Simulation summary

| compound | symmetry | theory | result |
|---|---|---|---|
| Nb4OTe9I4 | C2/c | r²SCAN+rVV10 | mean Bader basin volume (Nb) 14.6 Å³; mean Bader basin volume (O) 9.7 Å³; mean Bader basin volume (Te) 36.2 Å³; mean Bader basin volume (I) 47.1 Å³ |
| ordered Cd0.75Zn0.25Te | I-42m | r²SCAN+rVV10 | elastic constant (C11) 57.7 GPa; elastic constant (C12) 38.5 GPa; elastic constant (C13) 38.5 GPa; elastic constant (C33) 57.4 GPa; elastic constant (C44) 22.0 GPa; elastic constant (C66) 22.3 GPa |
| Tl3BSe3 | P2_1/m | r²SCAN+rVV10 | electron mass (along b) 0.20 m_e; electron mass (at 16° from a) 0.25 m_e; electron mass (at 16° from the normal to the ab plane) 0.94 m_e |
| CaCu2GaAl | P4/nmm | r2SCAN | reflectance (450 nm) 69 %; reflectance (550 nm) 76 %; reflectance (633 nm) 77 %; reflectance (650 nm) 77 % |
| YPd6Zn | P4/mmm | r2SCAN | plasma frequency 4.12 eV; rms Fermi velocity 3.35 ×10⁵ m/s; resistivity times mean free path 11.8 ×10⁻¹⁶ Ω m²; lowest plasma frequency 3.85 eV; highest plasma frequency 4.24 eV; resistivity times mean free path along best axis 11.6 ×10⁻¹⁶ Ω m² |
| LiTlPdO4 | Imma | r2SCAN | hole mass (along b) 0.87 m_e; hole mass (along c) 1.8 m_e; hole mass (along a) 3.0 m_e |
| C13H19NO2 | Cc | r²SCAN+rVV10 shifted to the HSE06 gap | refractive index at long wavelengths 1.69; electronic permittivity 2.87; refractive index at 589 nm 1.72; birefringence at long wavelengths 0.122; birefringence at 589 nm 0.139; Abbe number 32 |
| Tm2CuB4O10 | P2_1/c | r2SCAN | electron effective mass 16.00 electron masses |